Calculated properties

At the harmonic transition-state theory on rev-vdW-DF2 level, the reaction Ir(acac)(CO)2* → Ir(CH3C(O)CC(CH3)O)(CO)2* + H* on Ir(111) precovered with 11.2 Al per nm² (1.61 nm² cell, acac: acetylacetonate) (remark: this method missed its lab check on clean surfaces' barriers; the barrier may be far too high, as the path may not begin at the reactant's lowest pose; the surface itself rearranges; the search may have missed a lower arrangement of the layer; the barrier may be too low, as DFT didn't follow the whole path; may be too fast, as any rise to the separated fragments isn't counted) shows a log10 of the reactive sticking coefficient at 300 °C of 0.0. At the r²SCAN + T-matrix level, Be on Al's site in alpha-Al2O3 [R-3c] (charge +3, Be relaxed off the site) (remark: not checked against measurements; the defect's scattering is probably a little low; a charged defect's resonance can depend on the cell's size) shows a lowest frequency of resonant phonon scattering, identified from phase shifts, sharp or broad of 4.7 THz. According to RPBE, isolated Co_ad on Cu(110) (biaxial tension, ε = 1.5%) (remark: not checked against measurements; the adatom is metastable, as it's lower once it enters or rearranges the surface) has an activation energy for adatom hopping along the easiest direction of 0.304 eV, an activation energy for adatom hopping in the second easiest direction of 1.277 eV and a barrier for replacement of a surface-layer atom by the adatom (exchange process) of 0.317 eV. According to RPBE//r²SCAN+rVV10, the reaction Hf-O-H* + ZrCl4 → Hf-O-ZrCl3* + HCl (next cycle's ligand exchange; following O-H* + HfCl4 → O-HfCl3* + HCl and then O-HfCl3* + H2O → O-HfCl2(OH)* + HCl and then O-HfCl2(OH)* + H2O → O-HfCl(OH)2* + HCl and then O-HfCl(OH)2* + H2O → O-Hf(OH)3* + HCl; the grafted Hf is bonded to one O and one OH of the surface) on low-cristobalite SiO2(101) with 4.9 single silanol groups per square nanometre (in-plane supercell area 1.63 nm²) (remark: r2SCAN+rVV10 missed its lab check on barriers; a lower path may exist) has an activation barrier relative to the adsorbed state of 1.13 eV and an overall reaction barrier, maximum energy rise from any state to a subsequent state, including product desorption of 1.13 eV. At the r²SCAN+rVV10 level, the reaction C-C + HBr → C-Br + H-C of one molecule with one C-C bond in amorphous hydrogenated carbon (a-C:H) containing 36 at.% hydrogen (C96H54 model) (lowest obtained in a survey of bonds of the same type) (remark: barely checked against measurements; the glass is a bond-switching model; probably about 0.2 eV too low, to judge by coupled cluster on molecules; the molecule may have easier ways to react) shows an ETS (vs. free gas + empty glass) of 0.23 eV. At the rev-vdW-DF2//r²SCAN+rVV10 level, the etch step (*Si)2(*SiCl)GeCl + Cl(g) → (*Si)(*SiCl)GeCl2 + *Si• (Cl• breaking the Ge-Si back bond, from the Ge side) on Si0.5Ge0.5(100)-(2×1) with one Cl per dimer atom (Ge site, starting bonds (Å): Cl 2.16, Si 2.40, Si 2.41, Si 2.46, cell 1.22 nm²) (remark: not checked against measurements; one random arrangement of the alloy; without the halogen atom's spin-orbit coupling) shows a pre-reaction adsorption energy, negative for a bound state of -0.43 eV. According to r²SCAN+rVV10, the ligand transfer F* + HI → I* + HF, which hands I to a top In atom (originally bonded to 6 F) on InF3 (01-12) surface (1.17 nm² slab cell) has a difference in zero-point energy between the transition state and the adsorbed state (TS minus adsorbed) of -0.03 eV, a ZPE correction to ETS (referenced to separated reactants) of 0.01 eV, a ZPE contribution to the adsorption energy of the unreacted adsorbed state of 0.04 eV and a zero-point energy correction to the reaction energy, from separated reactants to separated products of 0.06 eV. According to LDA on r²SCAN+rVV10 geometries, a freestanding (111)-oriented HfO2 thin film 6 cation layers thick, cut from the ferroelectric orthorhombic Pca2_1 phase (c as the polar axis, per 1×2 cell of area 90 Å²: 2 Al replacing Hf in the innermost layers, 1 O missing, negative surface decorated with 2 H⁺ and positive surface with as many OH⁻) (remark: not checked against measurements; sensitive to the arrangement of H; its sign can depend on which middle layer the dopants took) has an E_vac offset change vs. undoped film (P+ face minus P− face) of 0.07 eV. At the r²SCAN+rVV10//rev-vdW-DF2 level, the reaction Ru(acac)2(CO)2* → Ru(acac)2(CO)* + CO* on Ru(10-15) precovered with 1.2 acac per nm² (1.69 nm² cell, acac: acetylacetonate) (remark: the same calculation in rev-vdW-DF2 missed its lab check on clean surfaces' barriers) shows a forward barrier Ea,fwd, referenced to the adsorbed reactant of 0.65 eV. According to LAK on r²SCAN geometries, an O atom (bonded to 1 Ga and 2 Zn at 1.85 to 1.97 Å) (the lower in coupling of 2 such) in amorphous In-Ga-Zn oxide (In:Ga:Zn = 1:3:6) (defect-free, quenched sample 6) (remark: such values missed their lab check; a learned potential made the glass) has a ¹⁷O C_Q of 3.43 MHz. According to binary-encounter-Bethe (BEB) theory on G0W0 levels//ωB97X-D3(BJ), gaseous Ru(chd)(CO)3 (name: tricarbonyl(1,3-cyclohexadiene)ruthenium) (remark: not checked against measurements) has a peak electron-impact total ionization cross section (TICS) of 30.5 Å² and an electron kinetic energy at the ionisation cross-section peak (E_peak) of 79 eV. According to DD-r²SCAN, a F-for-O substitution (F_O) in zircon-type hafnium(IV) silicate (N↑ − N↓ equivalent to 1 μB at q = 0 and 0 μB at q = -1) (remark: one charge is never the lowest (negative U); such values missed their lab check) has a vertical transition energy for radiative electron capture, initial charge state 0 of 0.86 eV, an E_abs for electron photoemission to the conduction band from q = -1 (vertical) of 4.87 eV, a vertical emission energy for radiative hole capture at charge state -1 of 3.72 eV and a vertical photoionisation energy for hole release from charge state 0 of 7.73 eV.